First-principles data

1. Si(100)-(2×1) with a monolayer of hydrogen (one H on every dimerized Si), reaction Si-H* + TaCl5 → Si-TaCl4* + HCl (ligand exchange on a hydrogen-ended surface), simulation cell of area 1.18 nm²: r²SCAN+rVV10 (remark: not checked against measurements) adsorption energy before reaction (negative if bound) -0.77 eV, reaction energy (from the separated reactants to the separated products) 0.57 eV, reaction energy (from the separated reactants to the adsorbed products, before desorption) 0.39 eV, desorption energy of the gaseous product 0.18 eV